Co [No. 194], F interstitial migration, ferromagnetic state | PBEsol + harmonic transition-state theory on rescaled RPBE geometries and vibrations (remark: not checked against measurements; most of the impurity would be trapped at vacancies, so a measured diffusivity would be lower) | log10 of the diffusion coefficient in m²/s at 100 °C -13.9 | log10 of the diffusion coefficient in m²/s at 400 °C -10.6 | log10 of the diffusion coefficient in m²/s at 800 °C -9.1 | activation energy for diffusion from the Arrhenius slope at 400 °C 0.55 eV | log10 D_0 (D_0 in m²/s, T = 400 °C) -6.5